DFT results

1. the gas-phase reaction SiH3(NCO) → SiH3 + NCO: CCSD(T)//PBE0-D3(BJ) (remark: not checked against measurements) bond strength as the dissociation enthalpy at T = 298 K 479.8 kJ/mol
2. a-Al₂O₃ with a surface OH coverage of 7.2 per nm², H2 adsorbed on a full inhibitor layer of trichloro(propyl)silane (bound by Si(nPr)Cl3 + H* → SiC3H7Cl2* + HCl; 2.7 per nm²), lateral cell area: 1.11 nm²: transition-state theory on rev-vdW-DF2//r2SCAN+rVV10 (remark: r2SCAN+rVV10 missed its lab check on layers' densities and losses; one patch of a glass that a learned potential made; the slab has a lower form) Arrhenius activation energy of molecular desorption at 250 °C 0.03 eV, common logarithm of k_des in s⁻¹ for the molecularly adsorbed species leaving intact at 150 °C 12.3, common logarithm of k_des in s⁻¹ for the molecularly adsorbed species leaving intact at 250 °C 12.4, common logarithm of k_des in s⁻¹ for the molecularly adsorbed species leaving intact at 350 °C 12.4, common logarithm of k_des in s⁻¹ for the molecularly adsorbed species leaving intact at 450 °C 12.4
3. rutile (titanium dioxide), Cu_{Ti}, charge state +2, total spin 5/2, approximate point group C1: PBEsol on HSE06 geometries (remark: a lower, rearranged state exists; not a gapped ground state in this method) total spin population on the Cu atoms 0.95 electrons, total spin population on the O atoms 4.18 electrons, total spin population on the Ti atoms -0.13 electrons
4. the gas-phase dissociative electron attachment e⁻ + Cu(OiPr) → Cu + OiPr⁻: PBE0-D3(BJ)//ωB97X-D3(BJ) (remark: not checked against measurements) 0 K thermochemical threshold energy 0.78 eV
5. HfCp2Cl2 adsorbed on amorphous HfO2 with 6.7 OH per nm², coverage 0.84 per nm², intact: r2SCAN+rVV10 (remark: one small patch, and a learned potential made the glass) shortest adsorbate–surface Cl–Hf distance 3.38 Å, minimum H-bond length, surface O-H···Cl (H···acceptor distance) 2.46 Å, largest-magnitude change in Hf-Cl bond length on adsorption (signed) 0.034 Å, largest-magnitude change in Hf-C bond length on adsorption (signed) -0.025 Å, largest C-C bond length change upon adsorption 0.013 Å
6. B-niobium pentoxide, Taᵢ: DFT-HSE06 (remark: a lower state may be missing; spin-orbit coupling matters here, and is left out; less sure for a partly filled d or f shell; a charge may not be stable; the host's gap is unsure; the guest may have taken a host atom's site; this method missed its lab check) (3+/2+) CTL above the VBM 3.53 eV, (3+/2+) CTL below the CBM 0.64 eV
7. MoBr₂* → MoBr* + Br* on Mo(110) precovered with 23.2 B/nm², simulation cell of 1.12 nm² in the surface plane: harmonic transition-state theory on r2SCAN+rVV10//rev-vdW-DF2 (remark: the same calculation in rev-vdW-DF2 missed its lab check on clean surfaces' barriers; no saddle, as the path falls straight to the products) log10(k_1/s⁻¹), forward step, T = 200 °C 12.3, log10(k_1/s⁻¹), forward step, T = 300 °C 12.3, log10(k_1/s⁻¹), forward step, T = 400 °C 12.3, log₁₀(k_−1/s⁻¹), reverse step, per site with θ = 1 for each reacting adsorbate, T = 300 °C 8.4
8. AlF₃ + N₂H₄ → Al(NH₂NH)F₂ + HF (gas-phase protonolysis): collision-limit rate theory on PW6B95-D3(BJ)//ωB97X-D3(BJ) (remark: the same calculation in ωB97M-V missed its lab check on rates; no saddle was found, and the real rate may be far lower; the pair may be trapped as a complex) upper bound on log10(k_∞/cm³ molecule⁻¹ s⁻¹) at 100 °C -18.5, upper bound on log10(k_∞/cm³ molecule⁻¹ s⁻¹) at 200 °C -16.6, upper bound on log10(k_∞/cm³ molecule⁻¹ s⁻¹) at 300 °C -15.3, upper bound on log10(k_∞/cm³ molecule⁻¹ s⁻¹) at 400 °C -14.3
9. amorphous InGaZnO4, O atom (bonded to 2 In and 1 Ga; 3.30 Å from the defect) at an O vacancy holding one H (charge -1; as H on metal; the missing O was bonded to 2 Ga and 1 Zn; nearest metals In at 2.0 Å, In at 2.1 Å, In at 2.4 Å, Ga at 2.8 Å and Ga at 3.5 Å): DFT-r2SCAN (remark: such values missed their lab check; a learned potential made the glass; it may ionize in a larger cell; metals trap two of the electrons, and in HSE06 such forms are almost never as stable as charge +1) ¹⁷O quadrupolar coupling constant C_Q 5.30 MHz, η (EFG) 0.37
10. gas-phase dissociative electron attachment e⁻ + Hf(NMe2)(OEt) → Hf(NMe2) + OEt⁻: ωB97M-V//ωB97X-D3(BJ) (remark: not checked against measurements) 0 K thermochemical threshold energy 3.53 eV
11. cobalt cluster (2 atoms) on SiO₂ (α-cristobalite, (101) surface, 4.9 Si-CH₃ per nm²): r2SCAN+rVV10 (remark: this method missed its lab check; reactions weren't searched for, so a lower one may exist) relative energy of the surface-bond-cleaving geometry versus the lowest-lying intact geometry -0.31 eV
12. gas-phase dissociative electron attachment e⁻ + Si(NMe2)(OH) → Si(OH)⁻ + NMe2: PBE0-D3(BJ)//ωB97X-D3(BJ) (remark: not checked against measurements) 0 K thermochemical threshold energy 3.35 eV
13. antipolar orthorhombic (Pbca) HfO2 with Sr on 3.12% of the cation sites and compensating vacancies on 1.56% of the O sites, clamped to the polar phase's (111) plane at 0% biaxial strain, in its own lowest orientation, one quasi-random Hf31SrO63 cell: DFT-PBEsol (remark: not checked against measurements) energy relative to the polar o-phase (Pca2_1) film -15.3 meV per formula unit
14. gas-phase dissociative ionization e⁻ + AlHPh → AlPh⁺ + H + 2 e⁻: PBE0-D3(BJ)//ωB97X-D3(BJ) (remark: not checked against measurements) 0 K thermochemical threshold energy 9.43 eV
15. beta-gallium oxide (No. 12), Ni_{Ga}, charge -1, spin 1, on the Ga site with 6 O at a mean 2.00 Å, about Cs symmetry, nucleus: Ni with 6 O at 2.01 to 2.14 Å, part of the defect and with the most spin: r2SCAN on HSE06 geometries (remark: transition-metal guests' couplings missed their lab check; the orbital term is left out, and may be large) dipolar hyperfine parameter T for ⁶¹Ni (A_∥ = A_iso + 2T) 3.14 MHz
16. gaseous Ir(MeCp)(CO), name: carbonyl(methylcyclopentadienyl)iridium: ωB97M-V//ωB97X-D3(BJ) (remark: not checked against measurements; a ground state's spin is unsure) vertical ionization energy 6.96 eV, adiabatic IE 6.69 eV, EA_v 1.20 eV, adiabatic electron affinity EA_ad 1.48 eV
17. non-crystalline In–Ga–Zn oxide with [In]:[Ga]:[Zn] = 1:1:2, Ga atom (bonded to 4 O; 3.41 Å from the defect) at an O vacancy (charge 0; the missing O was bonded to 1 In and 2 Ga; nearest metals Ga at 1.5 Å, Ga at 1.6 Å, In at 2.3 Å, Zn at 3.1 Å and Ga at 3.4 Å): DFT-r2SCAN (remark: not checked against measurements; a learned potential made the glass; with the core hole its sign may differ) Ga 1s BE shift (initial state only) vs. mean Ga BE of the defect-free film 0.07 eV, change in the atom's initial-state Ga 1s binding energy on introducing the defect 0.04 eV
18. TiN (titanium nitride), V_{Ti}-mediated W_{Ti} diffusion, path: the lowest for long-range travel: DFT-PBEsol (remark: a rival form or path lies close; not checked against measurements) lowest principal value of the migration dipole tensor, P_saddle − ⟨P_ground⟩ with the ground state averaged over its orientations (positive when it dilates the lattice) -0.4 eV, intermediate principal value of the saddle-point elastic dipole tensor relative to the orientation-averaged ground state (positive = expansive) 8.7 eV, largest principal value of the saddle-point elastic dipole tensor relative to the orientationally averaged ground-state dipole tensor (positive for lattice expansion) 31.5 eV
19. the gas-phase dissociative electron attachment e⁻ + TeMe(NCO) → TeMe + NCO⁻: CCSD(T)//ωB97X-D3(BJ) (remark: not checked against measurements) 0 K thermochemical threshold energy -1.00 eV
20. complexation of aqueous Ti(OH)₄(H₂O)₂ by NH₂OH to form Ti(NH₂O)(OH)₃(H₂O) plus 2 H₂O, ligand, in any protonation state: hydroxylamine: ωB97M-V/SMD//B3LYP-D4 with no outer waters (remark: not checked against measurements, and ωB97M-V/SMD's mean absolute error on binding constants is 8.1 log units) logarithmic equilibrium constant log K at 25 °C 7.5, Δ_rG° at 25 °C -42.8 kJ/mol
21. amorphous In-Ga-Zn oxide (In:Ga:Zn = 5:1:6), O atom (bonded to 3 In and 1 Zn; to 2 In and 2 Zn without the defect; 2.06 Å from the defect) at an O vacancy holding one H (charge -1; as H on metal; the missing O was bonded to 1 In, 1 Ga and 1 Zn; nearest metals Ga at 1.6 Å, In at 2.2 Å, Zn at 2.9 Å, In at 3.3 Å and In at 3.5 Å): HSE06 on r2SCAN geometries (remark: such values missed their lab check; a learned potential made the glass; it may ionize in a larger cell; metals trap two of the electrons, and in HSE06 such forms are almost never as stable as charge +1) ¹⁷O quadrupolar coupling constant C_Q -1.55 MHz
22. SiCl₃OC(CH₃)(CHC(CH₃)(O)) adsorption on Co/Si-terminated CoSi(100): rev-vdW-DF2 (remark: a lower, chelated state may have been missed) longest Si-Cl bond length in the adsorbate 2.09 Å
23. amorphous ternary oxide containing indium and zinc in a mole ratio of 1 to 3, O atom (bonded to 1 In and 3 Zn at 1.93 to 2.17 Å), pristine structure from quench run 2: DFT-r2SCAN (remark: such values missed their lab check; a learned potential made the glass; the sign means little, as η is near 1) ¹⁷O quadrupolar coupling constant C_Q -3.22 MHz, η (EFG) 0.90
24. Ru(0001) slab with an ordered (2×2) overlayer of O adatoms in threefold hcp positions (¼ monolayer), N atom (bonded to N, and to Ru of the surface) of intact adsorbed N2, 0.99 nm⁻² coverage: r2SCAN+rVV10 d_N-N 1.11 Å, N–Ru bond length to the surface 1.99 Å, height above the topmost non-hydrogen atom of the adsorbate-free surface 0.8 Å